Task: estimate the r2SCAN result for monoclinic BiCuGe<sub>2</sub>S<sub>6</sub> [C2/c].
Answer: electrons per atom (filled shells, Bi 6s) 2.0, band centre from the valence band top (filled shells, Bi 6s) -10.64 eV, electrons per atom (filled shells, Bi 6p) 2.1, electrons per atom (filled shells, Cu 3d) 9.7, band centre from the valence band top (filled shells, Cu 3d) -1.44 eV and electrons per atom (filled shells, Ge 4s) 1.2

Q: What does r2SCAN give for trigonal LiAgZrF<sub>6</sub> [P-31c]?
A: The electrons per atom (filled shells, Ag 4d) is 10, the band centre from the valence band top (filled shells, Ag 4d) is -0.53 eV, the electrons per atom (filled shells, Zr 4d) is 1.5, the band centre from the valence band top (filled shells, Zr 4d) is -5.20 eV, the electrons per atom (filled shells, F 2p) is 5.6 and the band centre from the valence band top (filled shells, F 2p) is -4.12 eV.

Task: estimate the r2SCAN result for MoGeSi [P4/nmm].
Answer: electrons per atom (filled shells, Si 3p) 2.7 and band centre from the Fermi level (filled shells, Si 3p) -4.89 eV

Task: estimate the r2SCAN+rVV10 result for triclinic Pr(NH<sub>2</sub>SO<sub>3</sub>)<sub>3</sub>·2H<sub>2</sub>O [P-1].
Answer: electrons per atom (filled shells, Pr 5d) 1.1, band centre from the valence band top (filled shells, Pr 5d) -4.09 eV, electrons per atom (filled shells, N 2p) 4.2, band centre from the valence band top (filled shells, N 2p) -4.13 eV, electrons per atom (filled shells, H 1s) 0.4 and band centre from the valence band top (filled shells, H 1s) -6.50 eV

Q: What does r2SCAN+rVV10 give for ordered Rb0.5K0.5InTe2 [I422]?
A: The electrons per atom (filled shells, In 5p) is 1.7, the electrons per atom (filled shells, Te 5s) is 1.7, the band centre from the valence band top (filled shells, Te 5s) is -10.18 eV, the electrons per atom (filled shells, Te 5p) is 4.6 and the band centre from the valence band top (filled shells, Te 5p) is -1.49 eV.

Q: What does r2SCAN+rVV10 give for monoclinic CdC<sub>4</sub>N<sub>2</sub>H<sub>4</sub>Cl<sub>2</sub> [C2/m]?
A: The electrons per atom (filled shells, H 1s) is 0.7, the band centre from the valence band top (filled shells, H 1s) is -5.94 eV, the electrons per atom (filled shells, Cl 3p) is 5.7 and the band centre from the valence band top (filled shells, Cl 3p) is -1.24 eV.

Task: estimate the r2SCAN result for cubic Zn<sub>8</sub>TeSe<sub>7</sub> [F-43m].
Answer: electrons per atom (filled shells, Se 4p) 5.2 and band centre from the valence band top (filled shells, Se 4p) -2.65 eV

Q: What does r2SCAN give for tetragonal Sc<sub>3</sub>TiCu<sub>2</sub> [P4mm]?
A: The electrons per atom (filled shells, Sc 3d) is 1.9, the band centre from the Fermi level (filled shells, Sc 3d) is -1.38 eV, the electrons per atom (filled shells, Ti 3d) is 2.9, the band centre from the Fermi level (filled shells, Ti 3d) is -1.40 eV, the electrons per atom (filled shells, Cu 3d) is 9.7 and the band centre from the Fermi level (filled shells, Cu 3d) is -3.43 eV.

Task: estimate the r2SCAN+rVV10 result for trigonal Ba<sub>3</sub>Cu<sub>2</sub>Zn<sub>2</sub>Sb<sub>4</sub> [P-3m1].
Answer: electrons per atom (filled shells, Sb 5s) 1.8, band centre from the Fermi level (filled shells, Sb 5s) -9.55 eV, electrons per atom (filled shells, Sb 5p) 4.7 and band centre from the Fermi level (filled shells, Sb 5p) -2.62 eV

Task: estimate the r2SCAN result for trigonal ZrPdCuAl [P-3m1].
Answer: electrons per atom (filled shells, Zr 4d) 3.0, band centre from the Fermi level (filled shells, Zr 4d) -2.34 eV, electrons per atom (filled shells, Pd 4d) 9.2, band centre from the Fermi level (filled shells, Pd 4d) -3.91 eV, electrons per atom (filled shells, Cu 3d) 9.7 and band centre from the Fermi level (filled shells, Cu 3d) -3.60 eV

Q: What does r2SCAN give for Sr2Ir4InSb3 [P-4m2]?
A: The electrons per atom (filled shells, Sb 5s) is 1.6, the band centre from the Fermi level (filled shells, Sb 5s) is -10.45 eV, the electrons per atom (filled shells, Sb 5p) is 3.5 and the band centre from the Fermi level (filled shells, Sb 5p) is -4.27 eV.

Q: What does r2SCAN+rVV10 give for orthorhombic InSn<sub>4</sub>Te<sub>5</sub> [Immm]?
A: The electrons per atom (filled shells, In 5s) is 1.5, the band centre from the Fermi level (filled shells, In 5s) is -4.51 eV, the electrons per atom (filled shells, In 5p) is 1.5, the electrons per atom (filled shells, Sn 5s) is 1.9, the band centre from the Fermi level (filled shells, Sn 5s) is -6.39 eV and the electrons per atom (filled shells, Sn 5p) is 2.0.